Simulation summary

crystal & space group & system & theory & remark & result \\
\hline
TiSi2 & Fddd & free-standing 1.24 nm thick (111) film, with a the shortest axis and c the longest, 20 atomic layers, both faces Si-terminated and cut 0.28 Å above the next Si layer, with 4.4 F atoms/nm² adsorbed in an ordered layer on the top face, 300 K, current along [10-1] & DFT (r2SCAN) & not checked against measurements; for the clean film: partly reconstructed from the ideal cut & ratio to the clean film's ballistic conductance (along the same crystal direction) 0.963 \\
Mo at the coincidence interface of Rh(111) with Si-terminated 3C-SiC(111) & - & one solute atom per 0.75 nm², matched at 4:3 surface cells, rotated by 30°, SiC strained by 0.7% and 0.7% & DFT (r2SCAN) & not checked against measurements; an idealized interface, with no sites tried inside the SiC; the conductor would break within itself first; includes a transfer of charge that parted faces wouldn't have & free-surface segregation energy from a substitutional site in bulk Rh (negative if bound) (solute on the SiC fracture surface) 2.29 eV \\
amorphous In-Ga-Zn-O (In:Ga:Zn = 1:4:1) & - & Ga atom (bonded to 4 O; to 6 O without the defect; 3.97 Å from the defect) at interstitial H (charge -1; as H on metal; nearest metals In at 1.9 Å, In at 2.1 Å, Ga at 2.8 Å, In at 3.0 Å and Ga at 3.0 Å) & DFT (r2SCAN) & such values missed their lab check; a learned potential made the glass; usually not the lowest form at this charge & quadrupole coupling C_Q of ⁷¹Ga 22.2 MHz; field-gradient asymmetry η 0.82 \\
β-gallium oxide & C2/m & point defect Be$_{Ga}$, tetrahedral Ga site, charge +1 & hybrid DFT (HSE06) & - & on-site force constant of Be (softest direction) 7.8 eV/Å²; on-site force constant of Be (intermediate direction) 20.4 eV/Å²; on-site force constant of Be (stiffest direction) 20.7 eV/Å² \\
reaction NiH(tmeda)Cl* → Ni(tmeda)Cl* + H* on Al-terminated NiAl(100) & - & tmeda: tetramethylethylenediamine & optB88-vdW//rev-vdW-DF2 & the same calculation in rev-vdW-DF2 missed its lab check & activation barrier from the adsorbed reactant 0.48 eV \\
polar orthorhombic Pca21 phase of HfO$_{2}$ with sulfur on 6.25% of the anion sites & - & stress-free, Hf32O60S4 cell & r2SCAN+rVV10 & not checked against measurements & mean optical permittivity 5.15 \\
Si(111), with one OH on each top Si atom & - & ordered monolayer of the silanetriol C12H28O3Si (O-H* + R-Si(OH)3 → O-Si(OH)2R* + H2O, R = dodecyl) & rev-vdW-DF2 & this kind of calculation missed its lab check; the silanes aren't cross-linked & packing density with the lowest energy per molecule (out of 3.13 and 3.91) 3.13 molecules/nm² \\
RhCl(CO)$_{2}$ adsorbed on a MnP-type RhSi(011) slab (axes b < a < c), Si-terminated and precovered with 12.6 H per nm² & - & 1.58 nm² cell & rev-vdW-DF2 & the layer rearranges into a higher form than its reference, and a lower one may exist; it may split as it lands & shortest bond from adsorbate Rh to surface Si 2.28 Å; shortest bond from adsorbate Rh to surface Rh 2.85 Å; shortest bond from adsorbate Cl to surface Si 2.18 Å; Rh-C bond length within the adsorbate 1.91 Å; C-O bond length within the adsorbate 1.15 Å; Rh-Cl bond length within the adsorbate 2.63 Å \\
zinc-blende Si$_{0.5}$Ge$_{0.5}$ & - & point defect Au$_{Si}$, an ordered alloy, charge +1, spin 1, about C1 symmetry, nucleus: Ge with 3 Si at 2.39 to 2.40 Å and 1 Au at 2.50 Å, 2.5 Å from the atom with the most spin & hybrid DFT (HSE06) & the ground state is unsure; the isotropic part lacks core polarization & isotropic ⁷³Ge hyperfine coupling a -19.7 MHz; axial ⁷³Ge hyperfine coupling b (A∥ = a + 2b) -7.06 MHz \\
baddeleyite-type hafnium oxide & - & point defect Te$_{O}$, charge -1, spin 1/2, on the O site with 3 Hf at a mean 2.08 Å, about C1 symmetry, nucleus: Hf with 7 O at 2.04 to 2.28 Å, 3.03 Å from the atom with the most spin & PBEsol on HSE06 geometries & hardly checked against measurements for such a metal; the orbital term is left out, and may be large; the isotropic part lacks core polarization & isotropic ¹⁷⁷Hf hyperfine coupling a -12.3 MHz; axial ¹⁷⁷Hf hyperfine coupling b (A∥ = a + 2b) 5.72 MHz \\
N_O near the SiO$_{2}$/Al$_{0.25}$Ga$_{0.75}$N heterointerface on the polar faces & - & 5.6 Å into the amorphous SiO2 from interface 1, the metal face, (0001), of Al0.25Ga0.75N against SiO2, at a site bonded to 2 Si & hybrid DFT (HSE06) & one site in one model; this method missed its lab check & isotropic N-14 hyperfine coupling of the atom with the most spin (charge state 0) 29.9 MHz \\
HfOF$_{2}$ in the amorphous phase & - & reaction Hf(NMe2)2* + 2 F* → Hf vacancy + HfF2(NMe2)2(g) at a top Hf atom (originally bonded to 6 F), 1.39 nm² cell & ωB97M-V//r2SCAN+rVV10 & not checked against measurements; one site of one small amorphous model & desorption energy of the etch product 4.08 eV \\